Compound, Space group, Method, Remark, Formation energy referenced to the P4/mbm phases of Ta2MoGa2 and Ta2MoZn2 [meV atom⁻¹]
Ta4Mo2ZnGa3, Amm2, AM05, doubtful: it includes the strain energy of another functional's geometry, -25.52
Ta2MoZnGa, Pmc21, PET-OMAD-S (machine-learned potential), doubtful: the cell and its end members may not have kept one structure, -16.91